- rhombohedral ordered AlAs0.2Sb0.8 [R3m]: PET-OMAD-S (machine-learned potential) shear modulus (Hill average) 29.56 GPa, Young's modulus (Hill average) 74.90 GPa, elastic constant C11 97.82 GPa, elastic constant C12 32.71 GPa, elastic constant C13 28.96 GPa, elastic constant C33 104.9 GPa
- hexagonal Sc2V [P-6m2]: r²SCAN calculated band gap 0.00 eV
- tetragonal AsBrNa4 [I4/mmm]: HSE03 (remark: doubtful: the step to a band edge, which was taken from another method's bands, may not hold here) calculated band gap 0.00 eV
- tetragonal Al2Cd2Li [P4/nmm], on the lattice of LiAg2Al2: GGA-PBEsol calculated band gap 0.00 eV
- HFeSe2 [Pnnm], +1% biaxial strain in the (001) plane: PET-OMat-S (machine-learned potential) energy relative to the unstrained cell 1.918 meV/atom, mean in-plane stress, positive in tension 2.102 GPa
- tetragonal H4Na2Pt [I4/mmm], -3% biaxial strain in the (100) plane: PET-OMAD-S (machine-learned potential) energy relative to the unstrained cell 3.964 meV/atom, mean in-plane stress, positive in tension -1.758 GPa
- tetragonal CsF4Ga [I-4m2]: DFT-LDA elastic constant C33 38.06 GPa, elastic constant C44 17.45 GPa, hole mass (harmonic mean over directions) 4.858 m_e
- tetragonal Ba2NbO6Zr [P4/mmm]: MACE-MPA-0 (machine-learned potential) elastic constant C44 63.70 GPa, Poisson's ratio (Hill average) 0.283, longitudinal speed of sound in a polycrystal 6.403 km/s, transverse speed of sound in a polycrystal 3.525 km/s, elastic Debye temperature 475.7 K